DFT results

With HSE06 ΔSCF on HSE06+D3(BJ) geometries, we obtain for an S atom (bonded to 3 Mo at 2.36 to 2.37 Å; 3.2 Å from the defect's centre; 1.4 Å into the monolayer MoS2 from the other interface) at an S vacancy (charge -2; spin moment 2 μB; 1.6 Å into the monolayer MoS2 from the interface) in a stack of amorphous Al2O3 on monolayer MoS2 (remark: atoms' shifts narrowly missed their lab check; one small model of the interface; the mean of any spin-split line) a sulfur 2p binding-energy shift relative to the mean line inside defect-free monolayer MoS<sub>2</sub> of -1.04 eV.